Computed values

Calculations on thermal ALD of rhodium films on Rh(100) from Rh(CH$_2$CHCH$_2$)$_3$, with H$_2$ as the second reactant (doses: 10 Pa for 2 s then 100 Pa for 10 s, with 5 s purges) with a mean-field microkinetic model on optB88-vdW//rev-vdW-DF2 (worse than guessing on published processes) (remark: this model missed its lab check; the precursor already loosens a ligand as it lands; the model has no sink for the precursor's carbon, so any that stays limits growth; saturation is unsure, as dense layers rebuild the surface; self-limited growth, with solid C favoured) yield a net Rh growth per cycle (200 °C) of 0.56 atoms/nm², a net Rh growth per cycle (300 °C) of 0.89 atoms/nm² and a net Rh growth per cycle (400 °C) of 0.79 atoms/nm².